Calculated properties

Crystal	Space group	Method	Result
Mg$_{2}$N$_{2}$Sr	P$\bar{3}$m1	r2SCAN	density 3.80 g/cm³; energy above competing phases -30 meV/atom; cohesive energy 3.83 eV/atom
FeNiSi$_{2}$	Fm$\bar{3}$m	r2SCAN	density 6.53 g/cm³; cohesive energy 4.87 eV/atom; states at Fermi level 0.23 per eV per atom